Computed values

B3LYP-D4/C-PCM with 12 explicit outer waters gives aqueous-phase [Hf(O2)(OH)3(H2O)2]− (pentagonal bipyramidal, singlet, ligand bound by 2 O; ligand, in any protonation state: peroxide) a dav(Hf–O_ligand) of 2.096 angstrom, an average Hf–OH bond length of 2.100 angstrom, an average hafnium–water bond length of 2.329 angstrom, a number of solute–H···OH₂ hydrogen bonds to the outer waters of 6 and a number of HOH···solute hydrogen bonds from the outer waters of 8.